r2SCAN+rVV10 run on polar Pca2₁ HfO2 with cation-site fractions of 6.25% Mg and 12.5% Nb, cell relaxed to zero stress, single Hf26Nb4Mg2O64 SQS, all units switched together through Pbcm, oxygen penetrating the cation planes finished: volume per cation site (at the transition state) = 32.02 Å³, calculated band gap (at the transition state) = 2.99 eV
DFT (PBEsol) run on H-terminated Si(111) (apart from the reaction site), band of the Si-Si stretch of SiH bonded to two Cl and Si (mixed with the symmetric Si-Cl stretch of Cl bonded to Si; motion of the slab's own bonds; one mode per cell) at the reacting site after the step SiH2Cl2(g) → SiHCl2* + H* (at two neighbouring top atoms (bare Si and bare Si)), computational cell 1.2 nm² in area (remark: the product may have lower forms) finished: mean length of the stretching bonds = 2.343 Å
RPBE run on arsenic dangling bond with two Ga back-bond neighbors near the interface between Al2O3 and As-terminated GaAs(001), 0.7 Å into the GaAs from interface 1, the upper As-terminated (001) face of GaAs against Al2O3, total charge 0, reaction: among the atoms of As-H + HF, a step that breaks As-H and F-H and forms As-As and H-H (remark: one path at one site in one model; not checked against measurements) finished: energy of the final state relative to the neutral passivated site alone and HF in the gas = -1.07 eV
PBEsol on rescaled r2SCAN geometries run on AlIr [Pm-3m], I at a vacancy trap on the Ir sublattice, I coordinated by 8 Al and 6 Ir (remark: not checked against measurements; the real crystal is probably full of vacancies, unlike this ideal one; the small cell strains the interstitial, raising its energy) finished: binding energy of interstitial I to the vacancy (positive if they attract, without zero-point energy) = 6.43 eV, binding energy of interstitial I to the vacancy (positive if they attract, with zero-point energy from r2SCAN) = 6.44 eV